Calculated properties

| crystal | case | functional | remark | result |
|---|---|---|---|---|
| gaseous Nb(NtBu)Br | name: bromo(tert-butylimido)niobium | binary-encounter-Bethe (BEB) theory on Hartree-Fock orbitals with an ωB97M-V threshold | not checked against measurements; Hartree-Fock's electronic state may differ from DFT's | electron-impact ionization rate coefficient (Maxwellian electrons, kT = 2 eV) 1e-15 m³/s; electron-impact ionization rate coefficient (Maxwellian electrons, kT = 3 eV) 6.3e-15 m³/s; electron-impact ionization rate coefficient (Maxwellian electrons, kT = 5 eV) 3.5e-14 m³/s; electron-impact ionization rate coefficient (Maxwellian electrons, kT = 10 eV) 1.6e-13 m³/s |
| amorphous In-Ga-Zn-O (In:Ga:Zn = 2:1:1) | In atom (bonded to 5 O; 2.90 Å from the defect) at interstitial H (charge +1; as a hydroxyl; nearest metals Ga at 2.5 Å, In at 2.6 Å, In at 2.6 Å, Zn at 2.8 Å and In at 2.9 Å) | HSE06 on r2SCAN geometries | such values missed their lab check, which had only other elements; a learned potential made the glass | quadrupole coupling C_Q of ¹¹⁵In 167 MHz |
| Si(100)-(2×1):Cl with one Cl on each dimer atom | etch step (*Si)SiCl3 + HCl(g) → *SiH + SiCl4(g) (HCl breaking the last Si-Si back bond; once the site has reacted with 2 HCl), 1.18 nm² cell | transition-state theory on rev-vdW-DF2//r2SCAN+rVV10 | r2SCAN+rVV10 missed its lab check on barriers; a higher saddle may lie on the way; a lower path may exist; includes the strain of a crowded layer; other bonds change too | log10 of the rate of crossing the barrier in s⁻¹ (from the gas at 1 Torr, per free site, 25 °C) -20.7; log10 of the rate of crossing the barrier in s⁻¹ (from the gas at 1 Torr, per free site, 250 °C) -10.6; log10 of the rate of crossing the barrier in s⁻¹ (from the gas at 1 Torr, per free site, 600 °C) -5.1; log10 of the rate constant of crossing the barrier in s⁻¹ (from the adsorbed state, 25 °C) -14.4 |
| interstitial oxygen in low-density amorphous InGaZnO$_{4}$ (5.24 g/cm³) | at a site where it rests at charge 0 as a peroxide ion, with O bonded to Ga at 1.93 Å, In at 2.14 Å, and O bonded to In at 2.24 Å, Zn at 2.31 Å, In at 2.31 Å | HSE06 (relaxed in HSE06) | a learned potential made the glass; not checked against measurements, and a related check on crystals missed; one site in one model | transition level below conduction band (0/-1) 0.54 eV; transition level below conduction band (-1/-2) 1.06 eV; transition level above valence band (0/-2) 1.69 eV; transition level above valence band (0/-1) 1.95 eV; transition level above valence band (-1/-2) 1.42 eV |